DFT results

| crystal | case | method | Bader charge of Zr (one atom 4.2 Å from the defect's centre) [e] | Bader charge of O (one atom 4.4 Å from the defect's centre) [e] |
|---|---|---|---|---|
| m-ZrO2 | pair made of a Ga substitutional on Zr and an Al substitutional on Zr (GaZr–AlZr), q = -2 | r2SCAN meta-GGA | 2.65 | -1.32 |